| Crystal | Symmetry | Case | Functional | Result | lab value |
|---|---|---|---|---|---|
| MgZnSe2 | R3m | (11-20) surface, 10.2 Å film | SevenNet-l3i5+D3(BJ) (machine-learned potential) | surface energy per unit area 0.63 J m-2 | - |
| smithsonite (ZnCO3) | - | - | r2SCAN | mean high-frequency relative permittivity 3.237; long-wavelength index of refraction (isotropic average) 1.799; birefringence Δn (ne − no) -0.226 | refractive index = 1.7, size of the birefringence = 0.23 (smithsonite, at 589 nm) |
| Si3GeSn2 | Imm2 | (010) surface, 8.3 Å film, hydrogen-capped | PBE | electron affinity χ 3.72 eV | - |
| MnNi2TiO6 | R3 | Co(Ni) center (site 1 of 2), 1/8 substitution | PBE | theoretical largest eigenvalue gap in the neighborhood of the Fermi level 0.250 eV; theoretical E_LUMO − E_HOMO 0.096 eV | - |